DFT results

formula	space group	functional	result
Sc<sub>12</sub>PdIn<sub>3</sub>	P4/mmm	r2SCAN	indium 5p occupation number per atom 2.9; band center ε_5p − E<sub>F</sub> of occupied In states -1.86 eV
Ca2Ge2Sb	P4/mbm	r²SCAN+rVV10	germanium 4s occupation number per atom 1.6; band center ε_4s − E<sub>F</sub> of occupied Ge states -8.34 eV; germanium 4p occupation number per atom 3.4; band center ε_4p − E<sub>F</sub> of occupied Ge states -2.52 eV; antimony 5s occupation number per atom 1.8; band center ε_5s − E<sub>F</sub> of occupied Sb states -9.20 eV